DFT results

Crystal	Space group	Method	μ_0M_s [T]	Spin polarisation P(EF) [%]
Li6Ni5O10	P-1	r2SCAN+U	0.38	100